Calculated properties

Formula, Symmetry, System, experiment, Theory, Result
orthorhombic Re2Mn4Fe8Si4Bi5, "Cmmm, #65", -, -, r2SCAN, shear modulus 32 GPa; Young's modulus 85 GPa
orthorhombic Rh5Ge2Bi, "Pbam, #55", -, -, r2SCAN+rVV10, shear modulus 56 GPa; Young's modulus 150 GPa
hexagonal KTa2W2N5, "P-6m2, #187", -, -, PBEsol, shear modulus 166 GPa; Young's modulus 412 GPa
Ta3S2, Aem2, -, -, r2SCAN+rVV10, density 11.13 g/cm³; cohesive energy 7.13 eV/atom; states at Fermi level 0.074 per eV per atom
rhombohedral CsSc11Te8Se8, "R-3m, #166", -, -, r2SCAN+rVV10, volume 30.4 Å³ per atom
Ge3N4, P-6, -, -, HSE06, computed least direct gap 2.95 eV
ZnPtO3, R-3, -, -, HSE06, computed least direct gap 3.46 eV
orthorhombic BiO(NO3), "Cmme, #67", -, BiO(NO3) (phase not stated): density = 4.93 g/cm³ (298 K), optB86b-vdW, density 5.75 g/cm³; energy above competing phases 112 meV/atom
trigonal Si3PH, "P3m1, #156", -, -, r2SCAN+rVV10, volume 18.8 Å³ per atom
Sc3ZrAs4, P4/mmm, -, -, r2SCAN, volume 20.4 Å³ per atom
orthorhombic Ca2TaN3, "Cmc2_1, #36", -, -, r2SCAN, volume 16.2 Å³ per atom
trigonal Mg3BeGa5(11-23), "P321, #150", -, -, r2SCAN, surface energy 0.94 J/m²
cubic ThW2, "Fd-3m, #227", -, -, r2SCAN, formation energy 0.23 eV per atom
trigonal Hf2ZrOs3Ir3Al3, "P3m1, #156", -, -, r2SCAN, computed least direct gap 0.57 eV
Ag2CuPS4, P-421m, -, -, HSE06, computed least direct gap 2.50 eV; computed band gap with spin-orbit coupling 2.28 eV; density 4.46 g/cm³; energy above competing phases 9 meV/atom
trigonal Nb4P2N3(0001), "P-3m1, #164", slab: large, -, RPBE, adsorption energy of H by RPBE 0.08 eV; adsorption energy of OH by RPBE 0.22 eV; adsorption energy of H less that of OH by RPBE -0.14 eV